Calculated properties

r²SCAN + SOC gives YRu$_{3}$B$_{2}$ (space group P6/mmm) (structure optimized with r2SCAN) a resistivity–mean free path product for transport along a, constant-λ approximation of 13.4 ×10⁻¹⁶ Ω m², a ρ₀λ product along c (constant mean free path approximation) of 8.92 ×10⁻¹⁶ Ω m² and a ρλ product (constant mean free path, from the direction-averaged conductivity) of 11.5 ×10⁻¹⁶ Ω m².
hybrid DFT (HSE06) gives the (C$_{\mathrm{N}}$–O$_{\mathrm{i}}$) defect complex in beta-Si$_{3}$N$_{4}$ (charge 0, spin 1/2, on the N site with 3 Si at a mean 1.74 Å, about Cs symmetry, nucleus: N with 3 Si at 1.72 to 1.75 Å, 2.61 Å from the atom with the most spin, mean of 2 alike) an isotropic ¹⁴N hfcc of -0.82 MHz, a dipolar hyperfine coupling T of ¹⁴N (A∥ = A$_{iso}$ + 2T) of 0.43 MHz, an e²Qq/h (¹⁴N) of -2.54 MHz, an EFG asymmetry (V$_{xx}$ − V$_{yy}$)/V$_{zz}$ of 0.18, a ∫(ρ↑ − ρ↓) dV over the atom's Voronoi cell of 0.005 electrons and an atomic p spin population ρ$_{p}$ (PAW sphere) of 0.004 electrons.
DFT (r2SCAN) predicts that interstitial O at the Σ3 (111)[1-10] symmetric tilt grain boundary in CsCl-type NiAl (3.52 solute atoms per nm²) has a minimum O–Al separation of 1.95 Å, a minimum O–Ni separation of 2.03 Å, an oxygen solute charge by Bader partitioning of -1.73 e and a solute-induced expansion normal to the boundary (relative to the clean boundary) of 0.05 Å.
scalar-relativistic LDA gives an isolated pair of neutral Xe and La atoms (lowest electronic state found, head-on collision, by centre-of-mass energy) (remark: not checked against measurements) a r$_{min}$ at 1000 eV of 0.749 Å and a r$_{min}$ at 3000 eV of 0.537 Å.
DFT (r2SCAN) gives Cu$_{2}$SnTe$_{3}$ (space group Imm2) (r²SCAN meta-GGA geometry, axes labelled b, c, a from longest to shortest) (remark: without dispersion, so weakly bound layers or chains may lie too far apart; its Fermi surface is small, so slight doping could change this greatly; it has a gap, or nearly one, in some functional, so may be no metal) a mean Fermi velocity v$_{F}$ of 3.77 ×10⁵ m/s.
ωB97M-V//ωB97X-D3(BJ) gives dissociative ionization of gaseous Si$_{2}$HCl$_{5}$ into SiHCl$_{2}$SiCl$_{2}$ + Cl⁺ + 2 e⁻ by electron impact (parent molecule: pentachlorodisilane) (remark: not checked against measurements) a thermodynamic threshold energy at 0 K of 17.62 eV.
RPBE//rev-vdW-DF2 predicts that the reaction SiH* → H* + Si* on Mo(321) has an activation barrier relative to the adsorbed reactant of 0.03 eV.
LAK on r²SCAN geometries gives an O atom (bonded to 2 In and 1 Ga at 1.82 to 2.18 Å) in amorphous InGaZnO4 of low density (4.75 g/cm³) (defect-free, quenched sample 1) (remark: such values missed their lab check; a learned potential made the glass) a ¹⁷O C_Q of 4.04 MHz.
LC-ωPBE-D3(BJ)/SMD//B3LYP-D4 gives the wet-etch step in which H$_{3}$PO$_{4}$ in water breaks the B-N bond of the SiBN cluster model B(OH)$_{2}$-NHSiH$_{3}$ (explicit solvation by 3 further H2O, 1 mol dm⁻³ etchant, by an associative mechanism) (remark: this method missed its lab check) a free energy of the pre-reaction complex with respect to the isolated reactants at 25 °C of 26.4 kJ/mol, a ΔG‡(TS1) vs. separated reactants (B–O formation, 25 °C) of 51.4 kJ/mol, a G(adduct intermediate) − G(separated reactants) at 25 °C of 1.5 kJ/mol, a G$_{rel}$(TS2) at 25 °C (B–N bond rupture, isolated reactants = 0) of 31.3 kJ/mol and a Gibbs free energy of the product complex relative to the separated reactants at 25 °C of -3.4 kJ/mol.
DFT (r2SCAN) predicts that an O vacancy with 2 N in place of 2 O beside it near the interface of amorphous HfO2 on amorphous In3GaZn2O8 (0.5 Å into the amorphous In3GaZn2O8 from interface 1) (remark: one site in one model; the glass itself may hold the carrier; the defect moves or rebonds away from this site; a nearby site is lower; a lower state of another sort isn't counted; the same calculation in HSE06 missed its lab check) has a Fermi level above the amorphous In$_{3}$GaZn$_{2}$O$_{8}$ VBM at which charge states +4 and 0 have equal formation energy of 1.01 eV.
r²SCAN+rVV10 predicts that the reaction Hf(NMe2)4 → Hf(NMe2)3* + NMe2* (Hf(NMe2)4 = tetrakis(dimethylamido)hafnium) at a full inhibitor layer of butanoic acid (bound by nPrCOOH → C4H7O2* + ½ H2; 6.3 per nm²) on pristine Ru(0001) (1.57 nm² surface unit cell) (remark: not checked against measurements; a structure isn't fully relaxed; a surface atom is drawn up, over an unknown barrier; from a constrained structure, not a true saddle; the inhibitors move aside, over an unknown barrier) has an E$_{TS}$ − E(separated reactants) of 6.93 eV, an E$_{TS}$ − E$_{IS}$, with the adsorbed state as initial state (IS) of 7.50 eV and an inhibitor-induced shift in transition-state energy (inhibited minus uninhibited surface, each at its best site) of 10.12 eV.
rev-vdW-DF2 predicts that Ir(MeCp)(chd) adsorbed on Ir(111) precovered with 5.0 O per nm² (1.61 nm² cell, chd: 1,3-cyclohexadiene) has a Bader charge on the adsorbate (net) of 0.47 e, a work function shift upon adsorption of -1.70 eV and a highest harmonic wavenumber of the adsorbate of 3138 cm⁻¹.
rev-vdW-DF2 on r²SCAN+rVV10 geometries gives one Na atom on free-standing monolayer h-BN with a 21.8° tilt boundary of pentagons and heptagons, with N-N bonds (remark: the same calculation in r2SCAN+rVV10 missed its lab check) a binding energy at the most stable site, relative to the free atom (positive = bound) of 0.19 eV, an energy of the transition state for crossing the sheet, with the free atom as zero of 5.16 eV, a lowest-energy-site energy with respect to an adatom on the pristine monolayer of -0.04 eV and a saddle-point energy for permeation through the sheet, relative to an adatom on the pristine sheet of 5.31 eV.
HSE06-D3(BJ)//r²SCAN+rVV10 predicts that the etch step *Hf + *NH2 + HBr(g) → *Hf-Br + NH3(g) (HBr turning NH2 into NH3) on aminated monoclinic HfO$_{2}$(001) surface carrying 3.8 μ-NH$_{2}$ and 3.8 μ-OH groups per nm² (surface unit cell of 1.06 nm²) (remark: not checked against measurements; a better way to the gas may need less; the surface is metastable, as it has a lower form) has an E$_{des}$ of the gaseous product of 1.18 eV.
PBE0-D3(BJ) gives gaseous NbI5 (10 Pa in 100 Pa N$_{2}$) (remark: not checked against measurements) a log10 of the thermodynamic equilibrium fraction of formula units found as monomers at T = 100 °C of 0.0, a log10 of the thermodynamic equilibrium fraction of formula units found as monomers at T = 200 °C of 0.0, a log10 of the thermodynamic equilibrium fraction of formula units found as monomers at T = 300 °C of 0.0 and a log10 of the thermodynamic equilibrium fraction of formula units found as monomers at T = 400 °C of 0.0.
DFT (PBEsol) predicts that the band of the bend of NH bonded to three Ti (the highest in wavenumber of 3 such; 3 modes per cell) on TiN(111), with a full layer of NH in the places of the next N (0.9 nm² supercell) (remark: not checked against measurements; an idealized termination) has an integrated IR absorption intensity per cell, polarised along the surface normal of 0.0 km/mol.